Computed values

DFT-r2SCAN run on Ag5Cl2F5 in #2 finished: Ag 4d PDOS per atom integrated over occupied states = 9.7, normalized first moment of the occupied Ag 4d projected density of states about EF = -2.28 eV, Cl 3p PDOS per atom integrated over occupied states = 5.5, normalized first moment of the occupied Cl 3p projected density of states about EF = -3.44 eV, F 2p PDOS per atom integrated over occupied states = 5.7, normalized first moment of the occupied F 2p projected density of states about EF = -3.91 eV
DFT-r2SCAN run on AuIr2CoLa6 in #146 finished: shear modulus of elasticity = 14.8 GPa, tensile modulus = 38.6 GPa, Poisson's ratio = 0.31, crystal density = 8.04 g/cm^3, incompressibility K = 33.1 GPa, universal elastic anisotropy index = 0.54
r2SCAN+U run on IrFeKO6 in #5 finished: electron effective mass along the a axis = 2.9 mₑ, effective mass of electrons along the crystallographic b axis = 5.2 mₑ
DFT-HSE06 run on TcLaLi2N4 in #31 finished: theoretical direct band gap = 2.94 eV, bandgap calculated with spin–orbit coupling (SOC) = 2.85 eV
r2SCAN+rVV10 run on BiAl2P in #122 finished: average volume per atom = 25.4 Å³ per atom
DFT-r2SCAN run on Mn6SrAs4 in #187 finished: net magnetization = 0.00 μB/atom
DFT-HSE06 run on KPrO2 in R-3m (remark: 4f levels left out) finished: theoretical band gap Eg = 5.07 eV
DFT-HSE06 run on C8H8BrClO in #14 finished: theoretical band gap Eg = 4.40 eV
DFT-r2SCAN run on LaNbIr2Al in I-4m2 finished: EFG tensor eigenvalue Vzz for La = 12.3 ×10²¹ V/m², (Vxx − Vyy)/Vzz at the La site = 0.00, magnitude of the La quadrupole coupling constant = 61.3 MHz, highest La NQR frequency = 13.1 MHz, EFG tensor eigenvalue Vzz for Nb = 4.59 ×10²¹ V/m², (Vxx − Vyy)/Vzz at the Nb site = 0.00
r2SCAN+rVV10 run on Rb3Ca2CuCl9 in C2/m finished: m*_DOS (electrons) = 2.8 mₑ, conduction-band effective DOS at 300 K = 1.2e+20 cm⁻³, spacing of the two lowest conduction bands in the spin channel of the CBM = 4.36 eV, spin splitting between the conduction band edges = 4.40 eV, effective mass of holes = 7.3 mₑ, mh* (DOS) = 4.9 mₑ
r2SCAN+rVV10 run on UCu2K2Se4 in #12 finished: nearest-neighbour Cu–Se distance = 2.44 Å, nearest-neighbour U–Se distance = 2.82 Å, nearest-neighbour K–Se distance = 3.27 Å
DFT-r2SCAN run on Ag2RuSc3 in #123 finished: Fermi-level DOS projected onto Sc 3d orbitals (per eV per Sc atom) = 0.66, Fermi-level DOS projected onto Ru 4d orbitals (per eV per Ru atom) = 0.21, Fermi-level DOS projected onto Ag 4d orbitals (per eV per Ag atom) = 0.062
DFT-HSE06 run on U3LiRb3Se8 in #166 finished: theoretical band gap Eg = 2.24 eV
DFT-r2SCAN run on bcc cobalt finished: Co 3d PDOS per atom integrated over occupied states = 7.7, normalized first moment of the occupied Co 3d projected density of states about EF = -3.30 eV
r2SCAN+rVV10 run on AuYGeTe3 in #11 finished: average volume per atom = 29.1 Å³ per atom
r2SCAN + spin-orbit coupling run on C16H16Cl2N2O3 in #2 finished: valence-band spin-splitting energy = 0.00 meV, valence-band spin-splitting coefficient α = 0.00 eV Å, SOC-induced conduction-band spin splitting = 0.00 meV, spin-splitting coefficient α for conduction electrons = 0.00 eV Å